Calculated properties

## Na5V2N5 in C2/m, monoclinic
r2SCAN + SOC results
spin splitting ΔEVB: 0.00 meV
linear spin-splitting coefficient for holes: 0.00 eV Å
spin-splitting energy ΔE (CB): 0.00 meV
spin-splitting coefficient α for conduction electrons: 0.00 eV Å